monoclinic RbBiO2 (C2/c, monoclinic) was studied in DFT-r2SCAN, where its formation energy per atom equals -1.47 eV/atom.
Within DFT-r2SCAN, tetragonal Bi2MgO6 (P4_2/mnm, tetragonal) is found to have a formation energy per atom of -1.39 eV/atom.
post-perovskite CaTiO3 (Cmcm, orthorhombic) was studied in DFT-r2SCAN, where its formation energy per atom equals -3.38 eV/atom. In the lab, CaTiO3 (Pnma) shows a formation enthalpy of -1660.6 kJ/mol (298 K).
cubic Ac3O4 (I-43d, cubic) was studied in r2SCAN+rVV10, where its formation energy per atom equals -3.24 eV/atom.
Within DFT-r2SCAN, orthorhombic K3NaGa4O8 (Pca2_1, orthorhombic) is found to have a formation energy per atom of -2.03 eV/atom.
LaHSe (P-6m2) was studied in r2SCANh, where its formation energy per atom equals -1.80 eV/atom.
cubic MgAlTi6N8 (Fm-3m, cubic) was studied in DFT-r2SCAN, where its formation energy per atom equals -1.77 eV/atom.
Within DFT-r2SCAN, orthorhombic RhPTe (Pbca, orthorhombic) is found to have a formation energy per atom of -0.61 eV/atom.
orthorhombic SrTi2O5 (Cmcm, orthorhombic) was studied in DFT-r2SCAN, where its formation energy per atom equals -3.34 eV/atom.
orthorhombic YBiNi2O7 (Imma, orthorhombic) was studied in r2SCAN+U, where its formation energy per atom equals -1.57 eV/atom.
Within revTPSS, orthorhombic LaRu2B2 (Fddd, orthorhombic) is found to have a formation energy per atom of -0.46 eV/atom.
Within DFT-r2SCAN, wolframite-type InNbO4 is found to have a formation energy per atom of -2.51 eV/atom.
Within DFT-r2SCAN, Sr3LaCu2Al2O10 (P21) is found to have a formation energy per atom of -2.68 eV/atom.
orthorhombic Ni4B3 (Pnma, orthorhombic) was studied in DFT-r2SCAN, where its formation energy per atom equals -0.28 eV/atom. In experiments on it, the formation enthalpy is -0.2652 eV/atom (orthorhombic, 298 K).
rhombohedral Co2O3 (R-3c, rhombohedral) was studied in DFT-HSE06, where its formation energy per atom equals -1.27 eV/atom.
RuBe3 (I4/mmm) was studied in DFT-r2SCAN, where its formation energy per atom equals -0.35 eV/atom.